DFT results

PBEsol ΔSCF on r²SCAN+rVV10 geometries gives an N atom (in C4H13N2OZr; bonded to 2 C and Zr, and to Hf of the surface; one of 2 alike) of the adsorbed product of the step O-Zr(NMe2)3* + H2O → O-Zr(NMe2)2(OH)* + HNMe2 (earlier: Zr(NMe2)4 binds at O-H and loses NMe2 as HNMe2) on hydroxylated monoclinic HfO2(-111), with 2.3 terminal OH and 2.3 bridging OH per nm² (coverage 0.76 per nm²) (remark: not checked against measurements; the product may have lower forms) a N 1s CLS (reference: N coordinated to 2 C and 1 Zr in a free Zr(NMe2)4 molecule) of 0.24 eV. DD-PBE0 on HSE06 geometries predicts that phosphorus substituting for nitrogen paired with phosphorus substituting for nitrogen in wurtzite gallium mononitride [P6₃mc] (charge +1, spin 1/2, about Cs symmetry, nucleus: Ga with 3 N at 1.92 to 1.93 Å and 1 P at 2.24 Å, 2.24 Å from the atom with the most spin, mean of 2 alike) (remark: this charge is never the stable one; the isotropic part lacks core polarization) has a Fermi contact term for ⁶⁹Ga of -24.4 MHz and an anisotropic part (A∥ − a_iso)/2 of the ⁶⁹Ga hyperfine interaction of -1.11 MHz.